r2SCAN+SOC gives the Ga_In defect in InSn [P-6m2, hexagonal] (substitution level 1/18) (remark: doubtful: it includes the strain energy of another functional's geometry) a substitution energy E_sub of 0.26 eV.
DFT-PBEsol gives Ca substituting for K in KNbO3 [P4mm] (1 in 8) (remark: doubtful) a substitution energy E_sub of -2.12 eV.
hybrid DFT (HSE06) predicts that the Zn_Cd defect (next to 4 Se) in Cd4HgS3Se2 [Cm, monoclinic] (substitution level 1/12) (remark: doubtful: it includes the strain energy of another functional's geometry) has a substitution energy E_sub of -0.25 eV.
hybrid DFT (HSE06) predicts that the Sr_Bi defect in Bi2O2Te (bismuth oxytelluride) [I4/mmm, tetragonal] (substitution level 1/10) (remark: doubtful: it includes the strain energy of another functional's geometry) has a substitution energy E_sub of -3.91 eV.